| Formula | Case | Theory | Remark | Result |
|---|---|---|---|---|
| silicon (100) surface in the 2×1 reconstruction with one hydrogen atom at each end of every dimer | etch step (*O)(*Si)(*SiH)SiF + HF(g) + H2O(g) → (*Si)(*SiH)SiF2···*OH + H2O(g) (HF adding across the Si-O back bond, with H2O as the proton's relay; O inserted in one of its back bonds), 1.18 nm² cell | HSE06-D3(BJ)//r2SCAN+rVV10 | its k-points omit Γ, so the gap may be too wide | computed gap of the thin slab with its surface states (before the step) 2.28 eV; highest occupied level of the slab (before the step, relative to vacuum) -5.82 eV; lowest unoccupied level of the slab (before the step, relative to vacuum) -3.54 eV; computed gap of the thin slab with its surface states (at the transition state) 2.22 eV; computed gap of the thin slab with its surface states (after the step, with any gaseous product gone) 2.20 eV; highest occupied level of the slab (after the step, with any gaseous product gone, relative to vacuum) -5.83 eV |
| clean AlN(112̄0) surface | neutral In atom on Al's site, 1.07 nm² cell | HSE06-D3(BJ)//r2SCAN+rVV10 | its k-points omit Γ, so the gap may be too wide | computed gap of the thin slab with its surface states (with In in the fifth atomic layer) 4.78 eV; highest occupied level of the slab (with In in the fifth atomic layer, relative to vacuum) -6.61 eV; lowest unoccupied level of the slab (with In in the fifth atomic layer, relative to vacuum) -1.83 eV |
| β-phase Si₃N₄ (0001) surface functionalized with NH₂ at 6.0 groups/nm² and NH at 6.0 groups/nm² | etch step (*N)2(*NH)Si(OH) + HF(g) → (*N)2(*NH)SiF + H2O(g) (HF replacing OH), 1.50 nm² cell | HSE06-D3(BJ)//r2SCAN+rVV10 | - | computed gap of the thin slab with its surface states (before the step) 4.39 eV; highest occupied level of the slab (before the step, relative to vacuum) -5.08 eV; lowest unoccupied level of the slab (before the step, relative to vacuum) -0.69 eV; computed gap of the thin slab with its surface states (at the transition state) 4.23 eV; computed gap of the thin slab with its surface states (after the step, with any gaseous product gone) 4.30 eV; highest occupied level of the slab (after the step, with any gaseous product gone, relative to vacuum) -5.04 eV |
| amorphous SiO₂ with a free OH density of 1.4 nm⁻² | etch step (*O)3SiF + HF(g) → (*O)2SiF2 + *OH (HF breaking the Si-O back bond, with a neighbouring group of the surface as the proton's relay), at the Si that starts bonded to F at 1.58, O at 1.63, O at 1.63 and O at 1.65 Å, whose 1.63 Å bond breaks, 1.45 nm² cell | HSE06-D3(BJ)//r2SCAN+rVV10 | one patch of a glass that a learned potential made; one site of one small amorphous model; other bonds change too; the product has a lower form; the surface is metastable, as it has a lower form | computed gap of the thin slab with its surface states (with the products adsorbed) 6.84 eV |
| Ge(100)-(2×1), with one Cl on each dimer atom | etch step (*Ge)2(*GeCl)GeCl + Br2(g) → (*Ge)2GeBrCl + *GeBrCl (Br2 breaking the Ge-Ge dimer bond), 1.28 nm² cell | HSE06-D3(BJ)//r2SCAN+rVV10 | its k-points omit Γ, so the gap may be too wide | computed gap of the thin slab with its surface states (before the step) 1.69 eV; highest occupied level of the slab (before the step, relative to vacuum) -6.68 eV; lowest unoccupied level of the slab (before the step, relative to vacuum) -4.99 eV; computed gap of the thin slab with its surface states (with the products adsorbed) 1.50 eV |
| amorphous Si2N2O with 1.7 NH2, 3.4 OH and 3.4 NH per nm² | etch step (*NH)2(*O)Si(OH) + H2O(g) → (*NH)(*O)Si(OH)2 + *NH2 (H2O breaking the Si-N back bond), at the Si that starts bonded to O at 1.62, O at 1.66, N at 1.70 and N at 1.73 Å, whose 1.73 Å bond breaks, 1.18 nm² cell | HSE06-D3(BJ)//r2SCAN+rVV10 | its edge-sharing tetrahedra may be unusually reactive; one patch of a glass that a learned potential made; one site of one small amorphous model; the surface is metastable, as it has a lower form | computed gap of the thin slab with its surface states (with the products adsorbed) 5.28 eV |
| hydrogen-passivated Si₀.₅Ge₀.₅(100)-2×1 surface with a single H bonded to every dimer atom | etch step (*Si)2SiF2 + HF(g) + H2O(g) → (*Si)SiF3 + *SiH + H2O(g) (HF breaking the Si-Si back bond, with H2O as the proton's relay; once the site has reacted with 1 HF), at the Si that starts bonded to F at 1.60, F at 1.61, Si at 2.34 and Si at 2.35 Å, whose 2.35 Å bond breaks, 1.22 nm² cell | HSE06-D3(BJ)//r2SCAN+rVV10 | its k-points omit Γ, so the gap may be too wide; one random arrangement of the alloy | computed gap of the thin slab with its surface states (before the step) 2.11 eV; highest occupied level of the slab (before the step, relative to vacuum) -5.45 eV; lowest unoccupied level of the slab (before the step, relative to vacuum) -3.34 eV; computed gap of the thin slab with its surface states (at the transition state) 1.97 eV; computed gap of the thin slab with its surface states (after the step, with any gaseous product gone) 2.21 eV; highest occupied level of the slab (after the step, with any gaseous product gone, relative to vacuum) -5.58 eV |
| hydroxylated monoclinic HfO2(-111), with 2.3 terminal OH and 2.3 bridging OH per nm² | reaction O-H* + AlCl3 → O-AlCl2* + HCl (first ligand exchange), 1.31 nm² cell | HSE06-D3(BJ)//r2SCAN+rVV10 | - | computed gap of the thin slab with its surface states (before the step) 5.93 eV; highest occupied level of the slab (before the step, relative to vacuum) -7.75 eV; lowest unoccupied level of the slab (before the step, relative to vacuum) -1.82 eV |
| H-covered AlN(0001)-2×2 with N adatoms | neutral Ga atom on Al's site, 1.00 nm² cell | HSE06-D3(BJ)//r2SCAN+rVV10 | its k-points omit Γ, so the gap may be too wide | computed gap of the thin slab with its surface states (with Ga in the third atomic layer) 5.00 eV; highest occupied level of the slab (with Ga in the third atomic layer, relative to vacuum) -6.88 eV; lowest unoccupied level of the slab (with Ga in the third atomic layer, relative to vacuum) -1.88 eV; computed gap of the thin slab with its surface states (with Ga in the fifth atomic layer) 5.09 eV; highest occupied level of the slab (with Ga in the fifth atomic layer, relative to vacuum) -6.88 eV; lowest unoccupied level of the slab (with Ga in the fifth atomic layer, relative to vacuum) -1.79 eV |
| bare GaN(10-10) | etch step HF(g) → F (on 1 Ga) + H (on 1 N) (HF splitting its H-F bond, starting over Ga and N), 0.99 nm² cell | HSE06-D3(BJ)//r2SCAN+rVV10 | - | computed gap of the thin slab with its surface states (before the step) 2.82 eV; highest occupied level of the slab (before the step, relative to vacuum) -6.32 eV; lowest unoccupied level of the slab (before the step, relative to vacuum) -3.50 eV; computed gap of the thin slab with its surface states (with the products adsorbed) 2.89 eV |
| Si(001)-2×1 with H termination | neutral N atom on Si's site, 2.36 nm² cell | HSE06-D3(BJ)//r2SCAN+rVV10 | includes a rearrangement of the surface; its k-points omit Γ, so the gap may be too wide | computed gap of the thin slab with its surface states (with N in the fourth atomic layer (between the dimer rows)) 1.35 eV; highest occupied level of the slab (with N in the fourth atomic layer (between the dimer rows), relative to vacuum) -5.11 eV; lowest unoccupied level of the slab (with N in the fourth atomic layer (between the dimer rows), relative to vacuum) -3.76 eV; computed gap of the thin slab with its surface states (with N in the fourth atomic layer (under a dimer row)) 1.28 eV; highest occupied level of the slab (with N in the fourth atomic layer (under a dimer row), relative to vacuum) -5.00 eV; lowest unoccupied level of the slab (with N in the fourth atomic layer (under a dimer row), relative to vacuum) -3.71 eV |
| slab of GaP(001)-2×2 with an adlayer of H atoms | reaction As4(g) → As4* (adsorption of a growth species), one H on each dimer, 1.18 nm² cell | HSE06-D3(BJ)//r2SCAN+rVV10 | its k-points omit Γ, so the gap may be too wide | computed gap of the thin slab with its surface states (before adsorption) 2.46 eV; highest occupied level of the slab (before adsorption, relative to vacuum) -5.35 eV; lowest unoccupied level of the slab (before adsorption, relative to vacuum) -2.90 eV; computed gap of the thin slab with its surface states (with the molecule adsorbed) 2.44 eV; highest occupied level of the slab (with the molecule adsorbed, relative to vacuum) -5.24 eV; lowest unoccupied level of the slab (with the molecule adsorbed, relative to vacuum) -2.80 eV |
| 4H-SiC(112̄0) surface covered with H atoms | neutral Ge atom on Si's site, 1.07 nm² cell | HSE06-D3(BJ)//r2SCAN+rVV10 | its k-points omit Γ, so the gap may be too wide | computed gap of the thin slab with its surface states (with Ge in the top atomic layer) 4.13 eV; highest occupied level of the slab (with Ge in the top atomic layer, relative to vacuum) -5.79 eV; lowest unoccupied level of the slab (with Ge in the top atomic layer, relative to vacuum) -1.65 eV; computed gap of the thin slab with its surface states (with Ge in the second atomic layer) 4.14 eV; highest occupied level of the slab (with Ge in the second atomic layer, relative to vacuum) -5.82 eV; lowest unoccupied level of the slab (with Ge in the second atomic layer, relative to vacuum) -1.68 eV |